{"formula": "zincblende GaAs", "sg": "F-43m", "case": "O_As–V_Ga complex, charge 0, spin 1, about Cs symmetry, nucleus: As with 4 Ga at 2.45 to 2.48 Å, 4.11 Å from the atom with the most spin, mean of 2 alike", "xc": "r2SCAN on HSE06 geometries", "remark": "the isotropic part lacks core polarization; in a test radical the isotropic part was over 25% off the all-electron value", "isotropic ⁷⁵As hyperfine coupling a [MHz]": 10.4, "axial ⁷⁵As hyperfine coupling b (A∥ = a + 2b) [MHz]": 8.74}